At the harmonic transition-state theory on optB88-vdW//rev-vdW-DF2 level, H abstraction from adsorbed AlH2Cp, giving adsorbed AlHCp and adsorbed H, on Al/Co-terminated CoAl(110) (remark: the same calculation in rev-vdW-DF2 missed its lab check on barriers; an adsorbate's ring lies on the surface, and has nearly left its metal) shows a log10 of the forward rate coefficient in s⁻¹ at 200 °C of 12.8, a log10 of the forward rate coefficient in s⁻¹ at 300 °C of 12.8, a log10 of the forward rate coefficient in s⁻¹ at 400 °C of 12.9 and a log10 of the reverse rate coefficient in s⁻¹ per surface site at 300 °C, for unit coverages of the reacting species of 12.6.
According to r2SCAN+rVV10, an Au dopant on a Ge site in triclinic Ge4SeS3 [P-1] (at the 2i position of the ordered alloy, a site surrounded by 2 S and 1 Se atoms at 2.48 Å on average) has a nearest-neighbor Au-Ge distance (charge state -3) of 2.50 Å and an off-center displacement of Au (charge state -3) of 0.64 Å.
At the PBEsol on HSE06 geometries level, Ge on Zr's site next to Ge on Zr's site in monoclinic ZrO2 [P21/c] (charge -1, spin 1/2, about C1 symmetry, nucleus: Ge with 5 O at 1.85 to 1.97 Å, part of the defect, 4.15 Å from the atom with the most spin) (remark: this charge is never the stable one; the isotropic part lacks core polarization) shows a ⁷³Ge isotropic HF parameter a of -4.44 MHz and a ⁷³Ge dipolar hyperfine constant T (A∥ = a_iso + 2T) of -0.06 MHz.
At the r2SCAN on HSE06 geometries level, C on O's site next to Ta on Hf's site in HfO2 [Pca21] (charge 0, spin 1/2, on the O site with 3 Hf at a mean 2.10 Å, about C1 symmetry, nucleus: O with 4 Hf at 2.13 to 2.25 Å, 2.83 Å from the atom with the most spin) (remark: this charge is never the stable one; the electron may be partly the host's own) shows a ¹⁷O quadrupolar coupling constant C_Q of -1.32 MHz and a Voronoi atomic spin population ρ of 0.026 electrons.